orthorhombic Cu₃TaSe₂Te₂ in Cmm2, No. 35 / GGA-PBEsol / formation energy: -0.35 eV per atom
trigonal TiV₃C₂P₂ in P3m1, No. 156 / MACE-MPA-0 (machine-learned potential) / formation energy: -0.79 eV per atom
tetragonal Ti₆Si₂C in P4/mmm, No. 123 / r²SCAN / formation energy: -0.59 eV per atom
Sn4Se7S in R3m / rVV10 / formation energy: -0.31 eV per atom
BaZrS3 in Cmmm / HSE / formation energy: -2.00 eV per atom
tetragonal ordered Sc₀.₅Ga₀.₅N in P4mm, No. 99 / PET-OMat-S (machine-learned potential) / formation energy: -0.96 eV per atom
tetragonal TiPt₅P in P4/mmm, No. 123 / r2SCAN-L / formation energy: -0.64 eV per atom
tetragonal Ni₆AlSi in P4/mmm, No. 123 / HSE (remark: doubtful) / formation energy: -0.46 eV per atom
trigonal NaCsTa₂S₄ in P3̄m1, No. 164 / GGA-PBEsol / formation energy: -1.19 eV per atom
monoclinic Pt₂GeO₆ in C2/m, No. 12 / r2SCAN+rVV10 / formation energy: -0.98 eV per atom
hexagonal InHBr₂ in P6₃/mmc, No. 194 / r2SCAN+rVV10 / formation energy: -0.47 eV per atom
orthorhombic Rb₄Li₂BiSb in Amm2, No. 38 / r²SCAN / formation energy: -0.58 eV per atom
tetragonal Sc₄IrAg₃ in P4/mmm, No. 123 / r2SCAN+SOC / formation energy: -0.50 eV per atom
trigonal ZrWN in P31m, No. 157 / DFT-LDA (remark: doubtful: it includes the strain energy of another functional's geometry) / formation energy: -1.06 eV per atom
cubic Sc₄As₃Se in Pm3̄m, No. 221 / SCAN+rVV10 / formation energy: -1.66 eV per atom
Y2Ga3Al3 in Pmmm / HSE / formation energy: -0.52 eV per atom
trigonal In₃Al₃P₂Sb₄ in P3m1, No. 156 / N12 / formation energy: -0.05 eV per atom
monoclinic Mg₂Si₂PSbAs₂ in C2, No. 5 / r²SCAN / formation energy: -0.36 eV per atom
trigonal Mo₂Ru₃Ni in P3m1, No. 156 / PET-OMat-S (machine-learned potential) / formation energy: 0.09 eV per atom
orthorhombic RbNa₂CuO₂ in Pnnm, No. 58 / MACE-MPA-0 (machine-learned potential) / formation energy: -1.20 eV per atom
MoZn2Ga in P4/mmm / DFT-LDA / formation energy: -0.06 eV per atom
Ba2ScSbO6 in Fm-3m / r²SCAN / formation energy: -3.01 eV per atom
tetragonal BaCu₂P₄ in I4/mmm, No. 139 / PET-OMat-S (machine-learned potential) / formation energy: -0.46 eV per atom
tetragonal Ti₇Au in P4/mmm, No. 123 / PET-OMAD-S (machine-learned potential) (remark: doubtful: it relaxed to a cell whose proportions differ from the given one's by over 8%) / formation energy: -0.12 eV per atom
orthorhombic Al₅Sb₃Te₃ in Pmm2, No. 25 / HSE / formation energy: -0.41 eV per atom
monoclinic KNaYScSe₄ in P2/m, No. 10 / r²SCAN / formation energy: -1.92 eV per atom
Mg5ZnSe6 in Cm / WC / formation energy: -1.15 eV per atom
Y2Se2Te in Immm / PET-OMAD-S (machine-learned potential) / formation energy: -1.73 eV per atom
tetragonal LaPdIrGe₂ in I4̄m2, No. 119 / r²SCAN / formation energy: -0.81 eV per atom
NaZrS2 in R-3m / GGA-PBEsol / formation energy: -1.58 eV per atom
CdVPd2 in P4/mmm / HSE / formation energy: -0.33 eV per atom
orthorhombic ZrV₃C₄ in Pmm2, No. 25 / r2SCAN+rVV10 (remark: doubtful: it includes the strain energy of another functional's geometry) / formation energy: -0.10 eV per atom